crystal, space group, case, functional, remark, result
Ga(OH)₂F (101) surface, P2₁/c, -, DFT-r2SCAN, -, E_surf 0.66 J m-2
Re3C2, P-6m2, -, DFT-r2SCAN, -, calculated band-gap energy 0.00 eV
PmSmMgSiO6, P21, -, DFT-r2SCAN, 4f moments left out, magnetic moment 0.00 μ_B/atom
YTiSi, I4/mmm, -, DFT-r2SCAN, -, mean atomic volume 20.8 Å^3/atom
NbS (niobium(II) sulfide), I4₁md, -, DFT-r2SCAN, -, formation energy from the elements -1.08 eV atom⁻¹
Ba₃Si₄Te, I4/mcm, hydrogen interstitial defect (Hᵢ), "the study of a defect (r2SCAN, against HSE06's band edges)", -, defect formation energy at mid-gap under the most favorable growth conditions 0.78 eV
SiB₃N₄, R3̄m, -, DFT-r2SCAN, -, magnetic moment 0.00 μ_B/atom
KXe₃₄Cl (101̄3) surface, P6̄m2, -, r2SCAN+rVV10, -, E_surf 0.09 J m-2
Mg₉Ni₄Cu₅Sb₉, I4̄m2, -, r2SCAN+rVV10, -, density ρ 6.11 g/cm³; formation energy with respect to competing phases -17 meV per atom; cohesive energy 3.42 eV atom⁻¹; DOS at EF 0.23 per eV per atom
NaLa₂SbO₆ (112̄) surface, P2₁/c, -, DFT-r2SCAN, -, E_surf 1.12 J m-2
Co(PO₂Cl₂)Cl·H₂O, P2₁/c, -, r2SCAN+U+rVV10, -, shear modulus 13 GPa; Young's modulus E 31 GPa
Fe14Pd44BeB, Pm, -, DFT-r2SCAN, -, formation energy from the elements -0.14 eV atom⁻¹
Cs4Na3CaAsTe3, C2/m, -, HSE06+D3, -, calculated band-gap energy 2.31 eV
Ni₃AuN, Pm3̄m, -, DFT-PBEsol, -, mean atomic volume 10.8 Å^3/atom
GeSb₂Se₄ (0001) surface, R3m, -, r2SCAN+D4, -, E_surf 0.15 J m-2
Zr₂O₃(TeO₃), P2₁, -, DFT-r2SCAN, without LO-TO splitting, top zone-centre optical mode 763 cm^-1
NiPd3Ge3As, Pm, -, DFT-r2SCAN, -, compression modulus 134 GPa
CaSiTeO₆, P6̄c2, -, DFT-r2SCAN, -, mean atomic volume 11.9 Å^3/atom
ScPaHf₂₃Si₇O₆₄, P1, spin-unpolarized, DFT-r2SCAN, -, density ρ 9.04 g/cm³; cohesive energy 7.46 eV atom⁻¹
Ca2MgTaO5F, Pc, -, "r2SCAN, of the electrons alone, at long wavelengths", -, optical anisotropy Δn 0.093; refractive index 1.867
AgMgAlS₃, Cc, -, r2SCAN+rVV10, -, magnetic moment 0.00 μ_B/atom
YNi₄Sn (211) surface, F4̄3m, spin-unpolarized, DFT-r2SCAN, -, E_surf 1.61 J m-2
MgGa₂SiN₄, I4̄2m, -, DFT-HSE06, -, calculated band-gap energy 4.18 eV
CoAu₂Ge₂, P3̄m1, -, DFT-r2SCAN, -, formation energy from the elements 0.18 eV atom⁻¹